First-principles data

Within rev-vdW-DF2, Rh(cod)Cp adsorbed on Rh(211) precovered with 1.1 (Cp) per nm² (1.78 nm² cell, cod: 1,5-cyclooctadiene) is found to have a nearest-neighbour distance from adsorbate Rh to surface Rh of 2.68 Å, a shortest C–Rh bond length between adsorbate and surface of 2.03 Å, a longest intra-adsorbate Rh-C bond length of 2.23 Å and a d_max(C-C) within the adsorbate of 1.54 Å.
the O-covered Pt(111) surface (4.2 at./nm² of O) was studied in r2SCAN+rVV10 on rescaled rev-vdW-DF2 geometries (remark: the same calculation in rev-vdW-DF2 missed its lab check on pure metals), where its layer adsorption energy per O atom, referenced to H2O(g) minus H2(g), exothermic negative equals 1.21 eV.
A Cl atom (bonded to 2 Hf of the surface) of reacted SiH3Cl (split into SiH3 (on O) and Cl (on Hf)) on clean m-HfO2(-111) (adsorbed at a surface density of 0.76 × 10¹⁴ per cm²) was studied in r2SCAN ΔSCF on r2SCAN+rVV10 geometries (remark: its lab check passed, but had no case like this; other products may be lower), where its binding energy Eb of the chlorine 2p3/2 level with respect to the vacuum level of the surface without adsorbates (calibrated to one measured line) equals 203.41 eV.
An O atom (bonded to 1 In and 3 Zn; 2.94 Å from the defect) at an O vacancy with one H 2.9 Å away (charge -1; as H on metal; the missing O was bonded to 1 In and 3 Zn; the metals nearest to the vacant site are Zn at 1.5 Å, Zn at 1.6 Å, Zn at 1.9 Å, In at 2.7 Å and In at 2.9 Å) in amorphous In-Zn-O with In:Zn = 1:2 was studied in HSE06 on r2SCAN geometries (remark: such values missed their lab check; a learned potential made the glass; metals trap two of the electrons, and in HSE06 such forms are almost never as stable as charge +1), where its C_Q(¹⁷O) equals -1.14 MHz.
Pd on Ga's site in β-Ga2O3 in C2/m (octahedral Ga site, charge +1, no free-carrier scattering, 1e20 defects/cm³, averaged over directions) was studied in r2SCAN + T-matrix and Boltzmann transport (remark: this method missed its lab check on dopants that give free carriers), where its lattice thermal conductivity at 300 K with defect scattering from the mass difference only equals 18.2 W/(m K).
Na migration by the vacancy mechanism in AuAl2 in Fm-3m (on Al's site, paired with a vacancy of Al) was studied in r²SCAN, where its Bader charge on Na at the saddle point equals 0.78 e, its μ(Na) at the transition state equals 0 Bohr magnetons, its transition-state relaxation volume equals 9.8 Å^3, its shortest Na-Au interatomic distance at the saddle point equals 2.69 Å and its shortest Na-Al interatomic distance at the saddle point equals 3.09 Å.
The etch step (*O)3SiF + HF(g) + NH3(g) → (*O)2SiF2 + *OH + NH3(g) (HF breaking the Si-O back bond, with NH3 as the proton's relay) on amorphous SiO2 surface with 1.4 free OH/nm² (at the Si atom initially bonded to one F (1.58 Å) and three O (1.63, 1.63, 1.65 Å), 1.65 Å bond cleaved, 1.45 nm² surface cell) was studied in HSE06-D3(BJ)//r2SCAN+rVV10 with a ωB97M-V cluster correction (remark: not checked against measurements; one patch of a glass that a learned potential made; one site of one small amorphous model; the surface is metastable, as it has a lower form), where its coadsorption energy E_coads of both reactant molecules (negative = bound) equals -1.10 eV, its ΔE_rxn with reactants and products at infinite separation equals -1.99 eV, its reaction energy ΔEr (free reactants to adsorbed products, desorption excluded) equals -2.54 eV and its E_des of the gaseous product equals 0.55 eV.
Within r2SCAN+rVV10, single Pb atom on free-standing ML h-BN with an N-rich 5-7 tilt grain boundary (N-N bonds, misorientation 21.8°) (remark: this method missed its lab check) is found to have an adsorption energy at the most stable site, relative to the isolated atom (positive = bound) of 1.31 eV, a transition-state energy relative to the isolated atom, for passage through the sheet of 3.96 eV, an energy at the most stable site relative to bulk Pb of 1.79 eV, a relative energy of the pass-through transition state (zero: Pb atom in its bulk) of 7.06 eV, a ΔE_min (ref. adatom on pristine sheet) of -0.78 eV and a saddle-point energy for permeation through the sheet, relative to an adatom on the pristine sheet of 4.49 eV.